Ta3NbN4 (space group Imm2) (-0.5% biaxial strain in the (010) plane) was studied in r2SCAN, where its mean density of states in a window of roughly ±0.2 eV centred on EF equals 0.032 states/eV per atom, its strain energy equals 1.493 meV/atom and its mean in-plane stress σ∥ (positive = tensile) equals -4.166 GPa.